Computed values

Calculations on Sn substituting for Co in Mg2CrCo3S8 in R-3m (1 in 6) with hybrid DFT (HSE06) (remark: not the ground state) yield a calculated largest E_g near the Fermi energy of 0.910 eV, a calculated gap between the highest occupied and lowest unoccupied levels of 0.000 eV, a total spin magnetic moment of the cell of 7 μ_B and a largest local spin magnetic moment μ_spin of 3.003 μ_B.